* zinc blende cadmium monoxide: PBE+D3(BJ) GH 15.15 GPa, Young's modulus (Voigt–Reuss–Hill average) 43.23 GPa, single-crystal elastic constant C11 105.8 GPa, single-crystal elastic constant C12 94.07 GPa, single-crystal elastic constant C44 28.03 GPa, Hill-averaged Poisson ratio 0.426
* TaN (tantalum(III) nitride) in P63/mmc: PET-OMat-S (machine-learned potential) GH 208.3 GPa, Young's modulus (Voigt–Reuss–Hill average) 518.3 GPa, single-crystal elastic constant C11 595.2 GPa, single-crystal elastic constant C12 203.7 GPa, single-crystal elastic constant C13 190.9 GPa, single-crystal elastic constant C33 677.1 GPa; vs measured: TaN (ε, P-62m): Young's modulus 575.65 GPa (293 K)
* CdZnTi2O6 in R3: MACE-MPA-0 (machine-learned potential) GH 47.60 GPa, Young's modulus (Voigt–Reuss–Hill average) 129.7 GPa, single-crystal elastic constant C11 282.3 GPa, single-crystal elastic constant C12 142.4 GPa, single-crystal elastic constant C13 90.06 GPa, single-crystal elastic constant C33 226.2 GPa
* Cs2AgSbI6 (caesium silver antimony iodide) in P4/mmm: PBE+D3 (remark: doubtful) GH 9.67 GPa, Young's modulus (Voigt–Reuss–Hill average) 24.88 GPa, single-crystal elastic constant C11 44.77 GPa, single-crystal elastic constant C12 11.86 GPa, single-crystal elastic constant C13 10.20 GPa, single-crystal elastic constant C33 26.31 GPa
* W2PtAl5 in P4/mmm: EAM (force field) GH 28.14 GPa, Young's modulus (Voigt–Reuss–Hill average) 78.42 GPa, single-crystal elastic constant C11 166.6 GPa, single-crystal elastic constant C12 145.9 GPa, single-crystal elastic constant C13 105.7 GPa, single-crystal elastic constant C33 118.5 GPa
* La2NiVO6 in P4/mmm: PET-OMat-S (machine-learned potential) GH 44.48 GPa, Young's modulus (Voigt–Reuss–Hill average) 122.4 GPa, single-crystal elastic constant C11 297.1 GPa, single-crystal elastic constant C12 68.51 GPa, single-crystal elastic constant C13 118.5 GPa, single-crystal elastic constant C33 282.4 GPa
* Zr4Nb2N3 in C2/m: MACE-MPA-0 (machine-learned potential) GH 85.72 GPa, Young's modulus (Voigt–Reuss–Hill average) 225.3 GPa, Hill-averaged Poisson ratio 0.314, longitudinal sound speed in the polycrystalline material 6.628 km/s, vt (polycrystal) 3.450 km/s, Debye characteristic temperature from elastic data 464.1 K
* Cd5ZnS5Se in P3m1: PET-OMAD-S (machine-learned potential) GH 17.98 GPa, Young's modulus (Voigt–Reuss–Hill average) 49.02 GPa, single-crystal elastic constant C11 82.68 GPa, single-crystal elastic constant C12 50.32 GPa, single-crystal elastic constant C13 42.04 GPa, single-crystal elastic constant C33 104.8 GPa